Calculated properties

According to r2SCAN+D3(BJ)-ATM, an As-on-P substitution in rhombohedral SrIn$_{2}$P$_{2}$ [R-3m] (1 in every 14 substituted) has a calculated widest gap near the Fermi level of 0.672 eV and a calculated gap between filled and empty levels of 0.672 eV.
At the hybrid DFT (HSE06) level, the (100) surface of orthorhombic Ba$_{2}$HgSb$_{2}$ [Cmc2$_{1}$] (4.9 Å thick film) shows a calculated band gap of 1.57 eV.
According to r2SCAN+SOC, neutral antisite Zn on the Sc sublattice in tetragonal Sr$_{2}$ScPt$_{4}$Zn$_{3}$ [P-4m2] (40-site supercell) has a density of states within about 0.4 eV of the Fermi level of 0.365 states/eV per atom.
According to SG4, a neutral F self-interstitial in rhombohedral Sc$_{4}$C$_{2}$F [R-3m] (28-site supercell) (remark: doubtful: the cells may differ in a second way, such as a distortion that only some of them made, so their differences needn't come from the stated change) has a density of states within about 0.4 eV of the Fermi level of 0.441 states/eV per atom.
At the hybrid DFT (HSE06) level, the (11-20) surface of Mg2Pb2SnS5 [R-3m] (7.9 Å film) shows a calculated band gap of 2.27 eV.
According to AM05, a Ge-on-Ga substitution (site 2 of 3) in orthorhombic Ca$_{2}$Au$_{3}$Ga$_{4}$Al [C222] (1 in every 12 substituted) (remark: doubtful: it includes the strain energy of another functional's geometry) has a substitution energy of 0.30 eV.
According to DFT (r2SCAN), the (100) surface of CdZn4O5 [I-4] (3.7 Å film) has an ionization energy of 6.45 eV.
At the r2SCAN+rVV10 level, a S-on-N substitution (next to 3 Mo and 3 Ru) in trigonal TiMo$_{2}$RuN$_{4}$ [P-3m1] (1 in every 16 substituted) shows a density of states within about 0.4 eV of the Fermi level of 0.587 states/eV per atom.
At the hybrid DFT (HSE06) level, a Ge-on-Al substitution in orthorhombic SrAl$_{2}$Se$_{4}$ [Cccm] (1 in every 16 substituted) shows a calculated widest gap near the Fermi level of 1.720 eV, a calculated gap between filled and empty levels of 0.841 eV, a net spin moment of the cell of 1 μB and a largest spin moment on one atom of 0.161 μB.
At the hybrid DFT (HSE06) level, the (101) surface of tetragonal WMo$_{4}$Si$_{3}$ [I4/mcm] (8.7 Å thick film) shows a work function of 4.40 eV.
According to hybrid DFT (HSE06), AgInSe2 [Pna21] has a density of 5.582 g/cm³, a mean distance to the nearest neighbour of 2.614 Å, a lattice constant a of 7.391 Å, a lattice constant b of 8.688 Å, a lattice constant c of 7.054 Å and a mean distance from Se to its 4 nearest neighbours of 2.640 Å. When AgInSe2 (chalcopyrite, I-42d) is measured, the density is 5.81 g/cm³ (X-ray).
According to AM05, tetragonal ZrTi$_{2}$Fe$_{3}$ [P4/mmm] (remark: doubtful) has a density of states within about 0.4 eV of the Fermi level of 0.598 states/eV per atom.